Calculated properties

According to r2SCAN molecular dynamics, the recoil ejection of SiF3 from the surface of initially bare Si(100), with buckled dimers (p(2×2)), then modified (added F: 13.5 per nm²) (kick along the outward normal to the group SiF3 as a whole, which has 1 Si-Si bond to the surface and whose Si lies 1.24 Å below the highest atom, 1.18 nm² cell at 0 K) (remark: not checked against measurements) has a kinetic energy left in the outward centre-of-mass motion of SiF3 once free of the surface, estimated for a recoil of 4.865 eV of 0.15 eV.